Computed values

Crystal & Symmetry & Method & G_H [GPa] & Aggregate Young's modulus Y (VRH) [GPa] & Second-order elastic constant C11 [GPa] & Second-order elastic constant C12 [GPa] & Second-order elastic constant C44 [GPa] & measured \\
\hline
fluorite-type SrCl2 & Fm-3m & GGA-PBEsol & 15.07 & 40.00 & 73.47 & 21.17 & 10.24 & shear modulus 14.69 GPa (fluorite, 300 K, Hill average from single-crystal constants, resonance), C11 70.2 GPa, C12 16.4 GPa, C44 9.72 GPa \\